Simulation summary

amorphous InGaZnO4, O atom (bonded to 3 In and 1 Zn at 2.07 to 2.27 Å), defect-free, quenched sample 8
functional: LAK on r2SCAN geometries
remark: such values missed their lab check; a learned potential made the glass
quadrupole coupling C_Q of ¹⁷O: 3.85 MHz

hydroxylated monoclinic HfO2(-111) surface (2.3 terminal OH/nm², 2.3 bridging OH/nm²), O atom (in ClHHfO; bonded to H and Hf, and to Hf of the surface) of the adsorbed product of the step (O)2HfCl2* + H2O → (O)2HfCl(OH)* + HCl (earlier: HfCl4 binds at O-H and loses Cl as HCl, then the grafted group loses Cl as HCl to another O-H), at a coverage of 0.76/nm²
functional: r2SCAN ΔSCF on r2SCAN+rVV10 geometries
remark: not checked against measurements; the product may have lower forms
core-level O 1s binding-energy shift (relative to O bonded to 2 H in gaseous H2O): -2.48 eV
initial-state part of the O 1s shift (relative to O bonded to 2 H in gaseous H2O): 0.82 eV
final-state (screening) part of the O 1s shift (relative to O bonded to 2 H in gaseous H2O): -3.30 eV

amorphous SiO2 slab terminated by 4.1 F per nm², reaction F* + HfCp(NMe2)3 → NMe2* + Hf(C5H5)F(NMe2)2 (HfCp(NMe2)3 = (cyclopentadienyl)tris(dimethylamido)hafnium), simulation cell cross-section 1.45 nm²
functional: ωB97M-V//r2SCAN+rVV10
remark: not checked against measurements; one patch of a glass that a learned potential made; the slab has a lower form
reaction energy (from the separated reactants to the adsorbed products): -1.36 eV
reaction energy (from the separated reactants to the separated products): -0.67 eV
desorption energy of the gaseous product: 0.69 eV